Task: estimate the HSE06@PBE result for a neutral O vacancy (next to 2 Nb and 1 Ta) in TaNbO5 (Pm) (28-atom cell).
Answer: theoretical largest energy gap near the Fermi level 2.709 eV and theoretical energy gap between occupied and unoccupied states 1.130 eV

Q: What does DFT-PBEsol give for Mg₇SiN₆ (Ibam) (remark: doubtful: it includes the strain energy of another functional's geometry)?
A: The E_f is -0.90 eV per atom.